{"formula": "Ag2CdGeTe3Se", "sg": "Cm", "case": "F on Te's site, site 4b at 0.12 0.23 0.73", "xc": "DD-RSH-CAM", "remark": "further charges may be stable", "trap level Et − Ev (+1/−1) [eV]": 0.77, "trap depth Ec − Et (+1/−1) [eV]": 0.01}
{"formula": "MgZnTeSe", "sg": "#160", "case": "Li incorporated on the Zn sublattice", "xc": "r²SCAN+rVV10 with HSE06 band edges", "trap level Et − Ev (0/−1) [eV]": 0.11, "trap depth Ec − Et (0/−1) [eV]": 2.43}